Computed values

Calculations on orthorhombic Sr2MgSb2 (space group Cmc21, No. 36) (uniaxial strain ∥ [001]: -2.4%) with DFT (r2SCAN) (remark: without LO-TO splitting) yield an ω_max(Γ) of 252 cm⁻¹. With DFT (r2SCAN), we obtain for trigonal BaCo2F6 (space group P-31m, No. 162) (+2.4% strain along [11-20], no Poisson relaxation) a calculated band gap of 1.87 eV.